{"formula": "an O vacancy holding one H in amorphous InGaZnO4 (cooled at 3 K/ps)", "case": "charge +1, with H bonded to Zn at 1.72 Å, In at 1.96 Å, and 2.58 Å from the nearest O", "xc": "DFT-r2SCAN", "remark": "a learned potential made the glass; this method's wavenumbers just missed their lab check", "harmonic ν_max of H [1/cm]": 1298, "QTAIM charge of H [e]": -0.45}
{"formula": "a-GaZnO (Ga:Zn = 2:1)", "case": "O atom (neighbours Ga at 1.83 Å (which has 4 O), Ga at 1.83 Å (3 O), Zn at 2.06 Å (5 O); 3.17 Å from the defect) at an O vacancy (charge +1; the missing O was bonded to 3 Ga; nearest metals Ga at 1.9 Å, Ga at 2.1 Å, Ga at 2.4 Å, Ga at 2.8 Å and Zn at 3.1 Å)", "xc": "HSE06 on r²SCAN geometries", "remark": "a learned potential made the glass; this form is never the stable one in HSE06", "integrated s spin density within the atom's PAW sphere [electrons]": 0.005, "p spin population ρp inside the atom's PAW sphere [electrons]": 0.046}
{"formula": "adsorbate-free TiN(100)", "case": "ordered monolayer of the phosphonic acid C12H27O3P (R-PO(OH)2 → RPO3H* + ½ H2, R = dodecyl), 3.74 molecules per nm², 1 per cell", "xc": "rev-vdW-DF2", "remark": "this kind of calculation missed its lab check", "height of the monolayer's topmost atom above that of the uncoated surface, excluding hydrogen atoms [Å]": 12.6}
{"formula": "an isolated pair of neutral Nb and Hg atoms", "case": "lowest electronic state found, head-on collision, by centre-of-mass energy", "xc": "scalar-relativistic ωB97M-V", "remark": "not checked against measurements", "distance of closest approach at 1000 eV [Å]": 0.735, "distance of closest approach at 3000 eV [Å]": 0.536}
{"formula": "As1 Ge1 Se1", "sg": "Pnna", "case": "Al_i defect, with the pure elements as reservoirs", "xc": "rev-vdW-DF2 with HSE06 band edges", "remark": "a lower state may be missing; not checked against measurements", "midgap formation energy [eV]": 1.05, "thermodynamically stable charge state at EF = E_VBM + Eg/2 [e]": 1}
{"formula": "single Sr atom on unsupported 1H-phase WS2 monolayer with one W atom removed", "case": "where it lands, in a periodic sheet of 80 atoms", "xc": "HSE06+rVV10 on r²SCAN+rVV10 geometries", "E_HOMO − E_vac (atom side) [eV]": -4.52, "bottom empty electronic level, measured from the vacuum level on the side where the atom sits [eV]": -3.75}
{"formula": "adsorbate-free Mo (110) facet", "case": "surface Mo atom (bonded to 10 Mo, and to Zn of the adsorbate; level with the adsorbate-free surface's top heavy atom; one of 3 alike) beside intact adsorbed ZnEt2, coverage 0.89 per nm²", "xc": "r²SCAN+rVV10", "remark": "at best metastable, as a reacted form is lower", "length of the shortest molybdenum–molybdenum bond [Å]": 2.64, "longest Mo-Mo bond distance [Å]": 3.16, "distance from surface Mo to the bonded Zn atom of the adsorbate [Å]": 3.03}
{"formula": "Al1 N1", "case": "Zn_Al–H_i complex, in its lowest form at each charge", "xc": "HSEsol", "remark": "the pair may not be bound; not checked against measurements", "P_min (q = -2, EF at VBM), lowest principal value of the elastic dipole tensor Pij (P > 0 for expansion) [eV]": 1.4, "intermediate principal component of the defect elastic dipole in charge state -2, Fermi energy at the valence-band maximum, positive for a defect that expands the host [eV]": 16.5, "P1 in the -2 charge state for EF = Ev (elastic dipole principal values ordered P1 ≥ P2 ≥ P3, positive for dilatation of the crystal) [eV]": 16.7}
{"formula": "a-InGaO (In:Ga = 3:1)", "case": "Ga atom (neighbours O at 1.80, 1.83, 1.86 and 2.10 Å; nearest metal In at 2.92 Å; 3.09 Å from the defect) at an O vacancy (charge +2; the missing O was bonded to 2 In and 1 Ga; nearest metals In at 2.5 Å, In at 2.6 Å, Ga at 2.9 Å, Ga at 3.1 Å and In at 3.5 Å)", "xc": "HSE06 ΔSCF on r²SCAN geometries", "remark": "not checked against measurements; a learned potential made the glass; without the cell's charged background, about 0.2 eV higher per unit of positive charge", "Ga 2p BE shift vs. mean Ga BE of the defect-free film [eV]": 0.30}
{"formula": "an adlayer of SiH on Ru/Si-terminated CsCl-type RuSi(110)", "case": "0.97 nm² cell", "xc": "RPBE//rev-vdW-DF2", "remark": "not checked against measurements; at best metastable in rev-vdW-DF2", "E_f per adsorbate at 9.3 nm⁻² (average, referenced to SiH4(g) and H2(g)) [eV]": -0.20}
{"formula": "polar orthorhombic (Pca21) ZrO2 with 12.5% Ge on the cation sites, the dopants filling adjacent cation planes in turn, normal to the a axis", "case": "stress-free, Zr28Ge4O64 cell", "xc": "DFT-PBEsol", "remark": "not checked against measurements", "average ion-clamped dielectric constant ε∞": 5.45}
{"formula": "NbSi2", "sg": "P6222", "case": "stoichiometric crystal", "xc": "RPBE + transition-state theory with r²SCAN vibrations", "remark": "the same calculation in r2SCAN missed its lab check on diffusion in compounds; a lower path may exist", "Ea of Nb net-transport diffusivity (not tracer) at 300 °C, ∥ c [eV]": 5.64, "log10 D_Nb (cm²/s) at 100 °C, ∥ c, net transport, not tracer": -75.9, "log10 D_Nb (cm²/s) at 300 °C, ∥ c, net transport, not tracer": -49.4, "log10 D_Nb (cm²/s) at 400 °C, ∥ c, net transport, not tracer": -42.0}
{"formula": "non-crystalline In–Ga–Zn oxide with [In]:[Ga]:[Zn] = 2:3:1", "case": "In atom (bonded to 6 O at 2.07 to 2.29 Å), defect-free, quenched sample 1", "xc": "DFT-r2SCAN", "remark": "such values missed their lab check, which had only other elements; a learned potential made the glass", "C_Q(¹¹⁵In) [MHz]": 96, "EFG asymmetry parameter η": 0.65}
{"formula": "CH2C(CH2)NC on Ni/Si-terminated NiSi(111)", "xc": "rev-vdW-DF2", "remark": "this method missed its lab check", "formation energy referenced to gas-phase CH4, NH3 and H2 [eV]": 4.68}
{"formula": "rhombohedral Sb2Te3", "sg": "R-3m", "case": "Zn on Sb's site", "xc": "DFT-HSE06", "nearest-neighbour Zn–Te distance, charge state -1 [Å]": 2.66, "Δr(Zn) from the lattice site, q = -1 [Å]": 0.67}
{"formula": "non-crystalline In–Ga–Zn oxide with [In]:[Ga]:[Zn] = 1:4:1", "case": "O atom (bonded to 2 Ga and 1 Zn; 2.93 Å from the defect) at interstitial H (charge -1; as H on metal; nearest metals Ga at 1.6 Å, Ga at 2.5 Å, In at 2.7 Å, Ga at 2.9 Å and Ga at 3.4 Å)", "xc": "LAK on r²SCAN geometries", "remark": "such values missed their lab check; a learned potential made the glass; usually not the lowest form at this charge", "nuclear quadrupole coupling constant C_Q of ¹⁷O [MHz]": 4.90}
{"formula": "aqueous cleavage of the Si-H bond of Si(SiH3)3-H (a cluster model of silicon) by two HF", "case": "3 further explicit waters, etchant at 1 mol/L, its parts already together, direct path with no adduct", "xc": "DLPNO-CCSD(T)/CBS//B3LYP-D4 plus ωB97M-V/SMD solvation", "remark": "this method missed its lab check; the change with temperature is unreliable", "log10(k_Eyring/s⁻¹) per bond at 80 °C with 1 mol/L pre-associated etchant": -6.1}
{"formula": "Li-Ta co-doped wurtzite GaN with 8.33% Li and 8.33% Ta on the cation sites", "case": "stress-free, one quasi-random Ga40Li4Ta4N48 cell", "xc": "r²SCAN+rVV10", "effective coordination number (ECN) of Ga": 3.8, "average bond distance of Ga to its bonded neighbors [Å]": 1.939, "effective coordination number (ECN) of Li": 3.7, "average bond distance of Li to its bonded neighbors [Å]": 2.031, "effective coordination number (ECN) of Ta": 4.0, "average bond distance of Ta to its bonded neighbors [Å]": 1.958}
{"formula": "zircon (ZrSiO4)", "case": "W_i defect", "xc": "DD-RSH-CAM", "remark": "a lower state may be missing; this method missed its lab check", "highest thermodynamically stable charge state [e]": 6}
{"formula": "single Ag-for-Si substitution 3.1 Å beneath the terminating Ni layer of δ-Ni2Si(100)", "case": "axes b < a < c", "xc": "rev-vdW-DF2", "remark": "this method missed its lab check on pure metals", "impurity segregation energy, E(this site) − E(same site type 3.5 Å deep) [eV]": 0.11}
{"formula": "Pd3Si", "sg": "Pnma", "case": "r2SCAN structure, axes c < a < b", "xc": "LAK + Boltzmann transport with a constant mean free path", "remark": "not checked against measurements", "transverse orbital magnetoresistance ratio averaged over three axes for field times mean free path of 100 T nm [%]": 3.2, "transverse orbital magnetoresistance ratio averaged over three axes for field times mean free path of 1000 T nm [%]": 87, "orbital contribution to the longitudinal magnetoresistance at Bλ = 100 T nm, averaged over x, y and z [%]": 2.0, "orbital contribution to the longitudinal magnetoresistance at Bλ = 1000 T nm, averaged over x, y and z [%]": 30}
{"formula": "dissociative electron attachment to gas-phase GaClI2 yielding Cl⁻ and GaI2", "xc": "CCSD(T)//ωB97X-D3(BJ)", "remark": "not checked against measurements", "Eth (thermochemical, 0 K) [eV]": 0.48}
{"formula": "Ruddlesden-Popper form of Ba3Hf2O7", "case": "(001) film at 0% biaxial strain, space group I4/mmm, the ideal Ruddlesden-Popper cell's axes a ≤ b", "xc": "DFT (LDA)", "remark": "not checked against measurements", "lattice parameter a [Å]": 4.124, "b [Å]": 4.124, "length of lattice vector c [Å]": 21.445, "Vf.u. [Å³]": 182.32, "average cation–anion–cation bond angle between linked octahedra [degrees]": 178.8}
{"formula": "the reaction CH3NC(CH3)NCHO* → CH3NC(CH3)NCO* + H* on Cu(111)", "xc": "RPBE//rev-vdW-DF2", "forward activation barrier from the adsorbed reactant [eV]": 1.33}